Calculated properties

When MgPtAu6 (space group I4/mmm) is calculated with r2SCAN meta-GGA, the ΔEf is -0.24 eV/atom.
When K2Cd2IrO6 (space group C2/m, #12) is calculated with r2SCAN meta-GGA, the magnetization M is 0.00 μB per atom.
We ran r2SCAN meta-GGA on LaPtAs (space group P63/mmc, #194) and found that its interband imaginary permittivity ε″ at 0.5 eV is 15, its interband imaginary permittivity ε″ at 0.75 eV is 21, its interband imaginary permittivity ε″ at 1 eV is 11, its interband imaginary permittivity ε″ at 1.25 eV is 30, its interband imaginary permittivity ε″ at 1.5 eV is 21 and its interband imaginary permittivity ε″ at 2 eV is 12.
We ran r2SCAN meta-GGA on Sr3Co4Sn4 (space group I-43m, #217) and found that its g(EF) is 0.47 per eV per atom.
We ran r²SCAN+rVV10 shifted to the HSE06 gap on Sr2OIBr (space group C2/m, #12) and found that its refractive index along the b axis at 589 nm is 1.82, its n(589 nm) at 35° from the a axis is 1.83 and its n (λ = 589 nm, E at 27° to c) is 1.84.
When WSi (space group P4/nmm) is calculated with r2SCAN meta-GGA, the calculated bandgap is 0.00 eV.
We ran r2SCAN meta-GGA on Ca2RhGa3 (space group P63/mmc, #194) (remark: metallic, and in good metals electrons carry most of the heat) and found that its K/μ is 1.52, its longitudinal speed of sound is 5.02 km s⁻¹, its transverse speed of sound is 2.98 km s⁻¹, its average speed of sound is 3.30 km s⁻¹, its θD is 368 K and its κL,min is 0.86 W/mK.
When Hf2MoPt (space group P4/mmm, #123) is calculated with r2SCAN meta-GGA (remark: metallic, and in good metals electrons carry most of the heat), the electronic heat conductivity λe at 300 K by the Wiedemann–Franz–Lorenz law is 43 W/mK, the K/μ is 2.77, the longitudinal speed of sound is 4.27 km s⁻¹, the transverse speed of sound is 2.11 km s⁻¹, the average speed of sound is 2.37 km s⁻¹, the θD is 269 K and the κL,min is 0.69 W/mK.